Calculated properties

When BCl_ads → B_ads + Cl_ads on the (0001) surface of cobalt is calculated with rev-vdW-DF2, the B–Cl distance in the transition state, breaking bond is 2.23 Å, the magnitude of the imaginary vibrational wavenumber at the saddle point, slab kept rigid is 168 1/cm, the net charge on the adsorbate at the saddle point (Bader partitioning) is -0.39 e and the ΔE_ZPE‡ for the forward reaction is -0.02 eV.